DFT results

crystal	symmetry	system	method	remark	result
monoclinic HfO2	-	S incorporated on the O sublattice neighboring S incorporated on the O sublattice, charge -1, spin 1/2, on the O site with 3 Hf at a mean 2.08 Å and the O site with 3 Hf at a mean 2.08 Å, about C1 symmetry, nucleus: O with 4 Hf at 2.11 to 2.26 Å, 2.11 Å from the atom with the most spin	DD-PBE0 on HSE06 geometries	-	isotropic ¹⁷O hyperfine constant A_iso -4.83 MHz; anisotropic ¹⁷O hyperfine coupling constant b (A∥ = a + 2b) -6.68 MHz; oxygen-17 quadrupole coupling constant (QCC) 0.52 MHz; net spin within the atom's Voronoi cell 0.084 electrons
monoclinic ZrO2	-	Sr incorporated on the Zr sublattice neighboring an O vacancy defect, charge -1, spin 1/2, on the O site with 3 Zr at a mean 2.09 Å, about C1 symmetry, nucleus: O with 3 Zr at 2.07 to 2.15 Å, 2.15 Å from the atom with the most spin	HSE06	-	isotropic ¹⁷O hyperfine constant A_iso -6.01 MHz; anisotropic ¹⁷O hyperfine coupling constant b (A∥ = a + 2b) -2.38 MHz; net spin within the atom's Voronoi cell 0.036 electrons; integrated s spin density inside the atomic PAW sphere 0.001 electrons; atomic p spin population ρp (PAW sphere) 0.009 electrons
HfSiO4	I4_1/amd, #141	antisite Si on the Hf sublattice neighboring Ti incorporated on the Hf sublattice, charge -1, spin 1/2, about Cs symmetry, nucleus: O with 1 Si at 1.63 Å, 1 Ti at 2.11 Å and 1 Hf at 2.23 Å, 2.11 Å from the atom with the most spin, mean of 2 alike	r²SCAN on HSE06 geometries	in a test radical the isotropic part was over 25% off the all-electron value	isotropic ¹⁷O hyperfine constant A_iso 5.05 MHz; anisotropic ¹⁷O hyperfine coupling constant b (A∥ = a + 2b) -0.46 MHz
alpha-quartz SiO2	-	F incorporated on the O sublattice neighboring Hf incorporated on the Si sublattice, charge 0, spin 1/2, about C1 symmetry, nucleus: O with 2 Si at 1.62 Å, 1.62 Å from the atom with the most spin, the higher in isotropic coupling's size of 2 such	DD-PBE0 on HSE06 geometries	this charge is never the stable one	isotropic ¹⁷O hyperfine constant A_iso -70.8 MHz; anisotropic ¹⁷O hyperfine coupling constant b (A∥ = a + 2b) -16.8 MHz; oxygen-17 quadrupole coupling constant (QCC) -4.91 MHz; net spin within the atom's Voronoi cell 0.104 electrons
α-Al2O3	-	C incorporated on the O sublattice neighboring Y incorporated on the Al sublattice, charge +3, spin 1/2, about C1 symmetry, nucleus: O with 3 Al at 1.81 to 1.92 Å and 1 Y at 2.48 Å, 2.6 Å from the atom with the most spin	r²SCAN on HSE06 geometries	in a test radical the isotropic part was over 25% off the all-electron value	isotropic ¹⁷O hyperfine constant A_iso -9.78 MHz; anisotropic ¹⁷O hyperfine coupling constant b (A∥ = a + 2b) -3.99 MHz
rutile SnO2	P4_2/mnm, #136	Al incorporated on the Sn sublattice neighboring Ga incorporated on the Sn sublattice, charge -1, spin 1/2, about Cs symmetry, nucleus: O with 1 Al at 2.09 Å, 1 Sn at 2.19 Å and 1 Ga at 2.23 Å, with the most spin	HSE06	-	isotropic ¹⁷O hyperfine constant A_iso -52.6 MHz; anisotropic ¹⁷O hyperfine coupling constant b (A∥ = a + 2b) -133 MHz; oxygen-17 quadrupole coupling constant (QCC) -13.8 MHz; electric field gradient asymmetry parameter 0.18; net spin within the atom's Voronoi cell 0.917 electrons; integrated s spin density inside the atomic PAW sphere 0.013 electrons
cubic Y2O3	-	Ge incorporated on the Y sublattice neighboring N incorporated on the O sublattice, charge -1, spin 1/2, on the Y site with 6 O at a mean 2.28 Å, about C1 symmetry, nucleus: O with 3 Y at 2.15 to 2.21 Å, 2.84 Å from the atom with the most spin	r²SCAN on HSE06 geometries	this charge is never the stable one; in a test radical the isotropic part was over 25% off the all-electron value	isotropic ¹⁷O hyperfine constant A_iso -11.6 MHz; anisotropic ¹⁷O hyperfine coupling constant b (A∥ = a + 2b) -2.46 MHz
hexagonal La2O3	P-3m1, #164	Ti incorporated on the La sublattice, charge +2, spin 1/2, about Cs symmetry, nucleus: O with 5 La at 2.67 to 2.81 Å and 4 O at 2.96 to 2.97 Å, with the most spin	HSE06	-	isotropic ¹⁷O hyperfine constant A_iso -40.2 MHz; anisotropic ¹⁷O hyperfine coupling constant b (A∥ = a + 2b) -126 MHz; oxygen-17 quadrupole coupling constant (QCC) -16.0 MHz; electric field gradient asymmetry parameter 0.00; net spin within the atom's Voronoi cell 0.890 electrons; integrated s spin density inside the atomic PAW sphere 0.012 electrons
MgO	Fm-3m	Al on Mg's site next to N on O's site, charge +1, spin 1/2, about C2v symmetry, nucleus: O with 6 Mg at 2.09 to 2.11 Å, 3.06 Å from the atom with the most spin, mean of 4 alike	r²SCAN on HSE06 geometries	in a test radical the isotropic part was over 25% off the all-electron value	isotropic ¹⁷O hyperfine constant A_iso -0.46 MHz; anisotropic ¹⁷O hyperfine coupling constant b (A∥ = a + 2b) -1.47 MHz
InGaZnO4	P2/m, #10	Hf incorporated on the In sublattice neighboring antisite Zn on the Ga sublattice, Ga and Zn ordered in rows, charge +1, spin 1/2, on the In site with 6 O at a mean 2.19 Å, about Cs symmetry, nucleus: O with 1 Ga at 1.95 Å and 3 In at 2.18 to 2.25 Å, 2.69 Å from the atom with the most spin	DD-PBE0 on HSE06 geometries	-	isotropic ¹⁷O hyperfine constant A_iso -3.28 MHz; anisotropic ¹⁷O hyperfine coupling constant b (A∥ = a + 2b) -6.27 MHz; oxygen-17 quadrupole coupling constant (QCC) -1.66 MHz; net spin within the atom's Voronoi cell 0.033 electrons
wurtzite ZnO	P63mc	Ag on Zn's site next to a vacancy of Zn, charge +1, spin 1, about C1 symmetry, nucleus: O with 3 Zn at 2.02 to 2.03 Å, 3.65 Å from the atom with the most spin	PBEsol on HSE06 geometries	the ground state is unsure	isotropic ¹⁷O hyperfine constant A_iso -7.76 MHz; anisotropic ¹⁷O hyperfine coupling constant b (A∥ = a + 2b) -24.8 MHz; oxygen-17 quadrupole coupling constant (QCC) -2.06 MHz; net spin within the atom's Voronoi cell 0.383 electrons
rutile GeO2	-	N incorporated on the O sublattice neighboring N incorporated on the O sublattice, charge 0, spin 1, about C2h symmetry, nucleus: O with 3 Ge at 1.88 to 1.90 Å, 2.47 Å from the atom with the most spin, mean of 2 alike	DD-PBE0 on HSE06 geometries	-	isotropic ¹⁷O hyperfine constant A_iso 2.77 MHz; anisotropic ¹⁷O hyperfine coupling constant b (A∥ = a + 2b) -0.65 MHz; oxygen-17 quadrupole coupling constant (QCC) 7.60 MHz; net spin within the atom's Voronoi cell 0.001 electrons